Computed values

At the r²SCAN+rVV10 level, wurtzite AlN with Gd on 16.7% of the cation sites ((0001) film at +3% biaxial strain, one quasi-random Al40Gd8N48 cell) shows an Al effective coordination number of 3.9, a mean bond distance of Al to its bonded neighbours of 1.934 Å, a Gd effective coordination number of 4.2, a mean bond distance of Gd to its bonded neighbours of 2.275 Å, a N effective coordination number of 3.6 and a mean bond distance of N to its bonded neighbours of 1.951 Å.

At the hybrid DFT (HSE06) level, a tungsten atom occupying a hafnium lattice site (W_Hf) in ZrHfO4 in Pc (an ordered alloy, in its lowest form at each charge) (remark: not checked against measurements) shows a V_rel (q = 0) of -2.6 Å^3.

At the transition-state theory on rev-vdW-DF2//r²SCAN+rVV10 (no better than guessing on published processes) level, the initial uptake of bis(cyclopentadienyl)ruthenium after the inhibitor aniline (100 Pa; a layer with a one-molecule gap in each cell wherever it stays) on bare Cu(111) against SiOCH (modelled by methylated amorphous SiO2 with 2.8 Si-CH3 and 1.4 OH per nm²) (precursor at 10 Pa) (remark: this method missed its lab check on sticking probabilities; first steps on ideal surfaces, not a film's selectivity; one patch of a glass that a learned potential made; the slab may have a lower form; this approach missed its lab check on selectivity; uptake on Cu(111) is rough; uptake on SiOCH is rough) shows a decadic logarithm of the uptake rate ratio r(Cu(111))/r(SiOCH) at 150 °C of 14.1, a decadic logarithm of the uptake rate ratio r(Cu(111))/r(SiOCH) at 250 °C of 10.6 and a decadic logarithm of the uptake rate ratio r(Cu(111))/r(SiOCH) at 350 °C of 8.5.

At the r²SCAN-D4//ωB97X-D3(BJ) level, MoO2F2 + CH3OH → MoO2(CH3O)F + HF (gas-phase protonolysis) (remark: the same calculation in ωB97M-V missed its lab check on transition metals' reaction enthalpies) shows a reaction enthalpy ΔHr (298 K) of 6.3 kJ/mol.

At the r²SCAN+rVV10 level, Li_i (intralayer) in free-standing monolayer 2H-MoSe2 (remark: the same atoms are lower as another defect; not checked against measurements) shows an E_form (neutral, bcc Li reference) of 2.72 eV.

At the r²SCAN + Boltzmann transport with a constant mean free path level, Rh3W in P6_3/mmc (r2SCAN structure) (remark: not checked against measurements) shows an orbital MR (B ⊥ I, Bλ = 100 T nm, three-axis average) of 1.3 %, an orbital MR (B ⊥ I, Bλ = 1000 T nm, three-axis average) of 37 %, a longitudinal orbital MR ratio [ρ(B) − ρ(0)]/ρ(0) at Bℓ = 100 T nm, three-axis mean of 0.39 % and a longitudinal orbital MR ratio [ρ(B) − ρ(0)]/ρ(0) at Bℓ = 1000 T nm, three-axis mean of 7.5 %.

At the ωB97M-V/SMD//B3LYP-D4 level, H2O2 + Si(OH)3(OSiF3) → SiF3(OOH) + Si(OH)4 (in water) (undissociated molecules at 1 mol/L in pure water, no explicit solvent) (remark: checked against only a few measurements) shows a free energy of reaction ΔGr (T = 25 °C) of 40.4 kJ/mol and an electronic energy of reaction of 45.0 kJ/mol.

At the RPBE//rev-vdW-DF2 level, Al-covered Ir(111) surface (atomic Al adlayer) (1.03 nm² cell) (remark: not checked against measurements) shows a mean energy of formation per adsorbate from Al(s) at 13.6 per nm² of -0.93 eV and a mean energy of formation per adsorbate from Al(s) at 15.5 per nm² of -0.84 eV.

At the LAK + Boltzmann transport with a constant mean free path level, HfI3 in P6_3/mcm (r2SCAN structure) (remark: the same calculation in r2SCAN missed its lab check; without dispersion, so weakly bound layers or chains may lie too far apart; so anisotropic that a polycrystal's value can lie far from the mean) shows an apparent carrier conc. n_Hall at 295 K (from magnitude of avg. RH) of 0.0613 ×10²² cm⁻³.

At the PBE0-D3(BJ)//ωB97X-D3(BJ) level, the reaction NbBr5(g) + SiH4(g) → Nb(SiH3)Br4(g) + HBr(g) (remark: not checked against measurements) shows an activation enthalpy ΔH‡ at 298 K for the singlet pathway from isolated reactants of 93.6 kJ/mol.

At the HSE06-D3//r²SCAN+rVV10 level, HfF4 adsorbed on H-terminated Si(100)-(2×1) with one H per dimer atom (coverage 0.85 per nm², intact) (remark: not checked against measurements) shows an energy of adsorption, negative when adsorption is favorable of -0.64 eV.

According to r²SCAN with HSE06 band edges, a platinum atom occupying a germanium lattice site (Pt_Ge) in GeSi3 in P-4m2 (an ordered alloy) (remark: spin-orbit coupling matters here, and is left out; less sure for a partly filled d or f shell; this method missed its lab check) has a transition level ε(+/0) measured from the VBM of 0.25 eV and a transition level ε(+/0) measured down from the CBM of 0.67 eV.

According to ωB97X-D3(BJ), gaseous Ba(OH)2⁻ (doublet, anion of: dihydroxobarium) has a Ba(center)–O(ligand) distance of 2.316 Å and an oxygen–barium–oxygen angle of 118 °.

At the r²SCAN on r²SCAN+rVV10 geometries level, an O atom (bonded to H and C) of intact adsorbed acetic acid on clean NiAl(110) slab (coverage 1.08 per nm²) (remark: at best metastable, as a reacted form is lower) shows a ground-state Bader charge of O of -1.24 e, a Bader charge on O in the core-hole state, including the charge of the hole of -0.79 e and a change in adsorbate Bader electron population from the ground state to the core-hole state (overestimates electron transfer) of 0.72.

According to transition-state theory on ωB97M-V//r²SCAN+rVV10, the reaction [C5H13O2Si]* + Ru(tmm)(CO)3 → [C5H13O2Si]Ru(tmm)(CO)2* + CO (Ru(tmm)(CO)3 = tricarbonyl(trimethylenemethane)ruthenium) at a full inhibitor layer of trimethoxy(propyl)silane (bound by Si(nPr)(OMe)3 + H* → SiC5H13O2* + CH4O; 2.3 per nm²) on hydroxylated monoclinic ZrO2(-111), with 4.5 bridging OH per nm² (1.33 nm² cell, gas at 10 Pa) (remark: not checked against measurements; from a constrained structure, not a true saddle; with estimated vibrations) has a log10(k/s⁻¹) from the adsorbed state at 250 °C of -28.2.

At the LC-ωPBE-D3(BJ)/SMD//B3LYP-D4 level, the aqueous cleavage of the Sn-O bond of Sn(OH)3-OGa(OH)2(H2O) (a cluster model of an oxide of In, Ga, Zn or Sn, such as IGZO or ITO) by H3PO4 (3 further explicit waters, etchant at 1 mol/L, an alternative to the lowest path found, a path on which the metal first binds the new group) (remark: this method missed its lab check; the metal has fewer neighbors than in many solids, so may react far more easily than its film; the metal may hold too few waters; ωB97M-V's barriers on metals are below measured ones; forms with a further bridge, which can be much lower, were left out) shows an activation free energy at 25 °C (largest rise from the reactants or any earlier minimum) of 54.6 kJ/mol.